Calculated properties

Compound & Space group & Case & Theory & Frequency of the lowest Γ-point optical mode (negative values denote imaginary frequencies) [cm^-1] \\
\hline
orthorhombic SiSn & Pmma & - & PET-MAD-S 1.6 (machine-learned potential) & 78.84 \\
Si3H & - & isolated sheet, +1% biaxial strain in its plane & PET-MAD-S 1.6 (machine-learned potential) & 70.57 \\
hexagonal diamond Si & P63/mmc & +4.5% biaxial strain in the (0001) plane & MACE-MPA-0 (machine-learned potential) & 155.8 \\
hexagonal GaAlNSb & P-6m2 & - & PET-OMAD-S (machine-learned potential) & -382.9 \\